Calculated properties

Crystal	Space group	Case	Method	Remark	Number density of defects degrading the 300 K lattice thermal conductivity by 10% [per cm³]	Number density of defects degrading the 300 K lattice thermal conductivity by 50% [per cm³]
4H-silicon carbide	P63mc	sodium replacing carbon (Na_C), 4H crystal, +3 charged defect, Na relaxes away from the C h-site, interstitial-like with an adjacent vacancy, no scattering by free electrons or holes, direction-averaged	HSE06 (partly with r2SCAN force constants) + T-matrix and Boltzmann transport	the same calculation in r2SCAN missed its lab check on dopants that give free carriers; the defect's scattering is probably a little low; from a small supercell, whose images affect the defect strongly	1.6e+18	2.6e+19